First-principles data

HfMn4P2 (hafnium manganese phosphide) (P42/mnm) | PET-OMat-S (machine-learned potential) | average volume per atom: 12.3 Å3/atom
Sc2C (scandium carbide) (P-3m1), P replacing C, 1/9 substitution | optPBE-vdW | density of states N(E) averaged over approximately E_F ± 0.4 eV: 0.871 states/eV per atom
MgTaZnSn intermetallic (P-1) | HSE06 | average volume per atom: 18.1 Å3/atom
Mg4Ga2N (magnesium gallium nitride) (I41/amd), neutral N self-interstitial, supercell of 28 atoms | LDA | density of states N(E) averaged over approximately E_F ± 0.4 eV: 0.196 states/eV per atom
BeZnSiGeAs4 (I-4) | GAM | E_f: 0.03 eV/atom
Zr4CN (I41md), (110) slab, 10.8 Å thick film | v2-sregTM | density of states N(E) averaged over approximately E_F ± 0.2 eV: 0.713 states/eV per atom
Sn3S5Se (P31m), freestanding sheet, number of layers: 2 | HSE06+D3 (remark: doubtful) | ionization potential: 7.06 eV
plattnerite (PbO2), C replacing O, 3.12% C-doped | r2SCAN | computed HOMO-LUMO gap: 0.000 eV
Ti4InGeC2 (P-6m2), (11-20) slab, 6.2 Å thick film | HSE06 | density of states N(E) averaged over approximately E_F ± 0.2 eV: 0.402 states/eV per atom
YPd5Al2 intermetallic (I4/mmm), (100) slab, 10.2 Å thick film | r2SCAN | E_vac − E_F: 4.31 eV
MgCo4Ga3 (R-3m) | PBEsol | length of lattice vector a: 4.047 Å | lattice parameter c: 19.83 Å | mass density: 8.309 g/cm³ | average nearest-neighbor distance: 2.437 Å | shortest nearest-neighbor distance: 2.402 Å
Sc2In3AlN6 (scandium indium aluminum nitride) (P2/m), O replacing N (next to 2 Al, 3 In and 1 Sc), 1/12 substitution | r2SCAN | length of lattice vector a: 5.568 Å | b-axis length: 3.208 Å | lattice parameter c: 7.873 Å | mean dopant–neighbour distance over the 6 closest atoms: 2.318 Å | per-atom volume change ΔV/V_0: 1.258 %
Al2Ga3P2As3 (Cm) | r2SCAN+D3(BJ) (remark: doubtful: it includes the strain energy of another functional's geometry) | E_f: -0.54 eV/atom
cotunnite HfO2 (Pnma), Fe replacing Hf, 1/8 substitution | r2SCAN (remark: doubtful: two programs disagree under PBEsol) | energy of substitution: 8.29 eV
MoVS4, sheet | r2SCAN | E_vac − E_F: 6.14 eV
Ag2SiSeTe2 (Cmc21), (010) slab, 7.4 Å thick film | LDA | computed minimum direct band gap: 1.118 eV